Computed values

| Formula | Symmetry | Functional | Calculated Eg [eV] |
|---|---|---|---|
| Zr3Sr4O10 | Pbca | HSE06 | 5.33 |